Computed values

digallium triselenide (No. 62) by rev-vdW-DF2 => calculated bandgap energy 0.86 eV; vs experiment: Ga2Se3 (β, Cc): band gap 1.98 eV (300 K, indirect, optical absorption)
ScGe₂SbTe₅ (No. 8) by HSE (remark: doubtful) => calculated bandgap energy 0.57 eV
BaSnBiTaO₆ (No. 8) by r²SCAN+rVV10 => calculated bandgap energy 2.77 eV
Rb4AlGa3Si2Ge2 (Imm2), +2.4% uniaxial strain along [001], other dimensions held by HSE => calculated bandgap energy 0.63 eV
ScIn₂N₃ (No. 156), under biaxial strain of +2% in the (0001) plane, other dimensions fixed by GGA-PBEsol => calculated bandgap energy 0.61 eV
TiSiC₂ (No. 156), -3% strain along the [0001] axis, no transverse cell relaxation by HSE => calculated bandgap energy 1.73 eV
gallium(I) bromide (No. 63) by HSE06+D3(BJ) => calculated bandgap energy 1.29 eV
CdSbI (No. 11) by optB88-vdW (remark: doubtful: so small a gap may close between the k-points) => calculated bandgap energy 0.05 eV